At the ωB97X-D3(BJ) level, gaseous ZrCl3(OAc) (name: (acetato)trichlorozirconium) shows a Hirshfeld charge on the Zr atom of 0.68 e, a least positive Hirshfeld charge on one Cl atom of -0.20 e, a most positive Hirshfeld charge on one Cl atom of -0.17 e and a Hirshfeld charge on the acetato ligand of -0.13 e.
According to ωB97X-D3(BJ), gaseous ZrCl3(O2CH)⁻ (doublet, anion of: trichloro(formato)zirconium) has a Hirshfeld charge on the Zr atom of 0.41 e, a least positive Hirshfeld charge on one Cl atom of -0.36 e, a most positive Hirshfeld charge on one Cl atom of -0.33 e, a Hirshfeld charge on the formato ligand of -0.39 e, a Hirshfeld spin population on the Zr atom of 0.80 and a lowest Hirshfeld spin population on one Cl atom of 0.02.